{"compound": "Ba3Pd2Bi7", "space_group": "Cmmm", "method": "r2SCAN+rVV10", "volume-normalized absorption cross section of a small nanosphere in water (400–700 nm) [μm²/μm³]": 20, "volume-normalized absorption cross section of a small nanosphere in water (700–1350 nm) [μm²/μm³]": 5.2}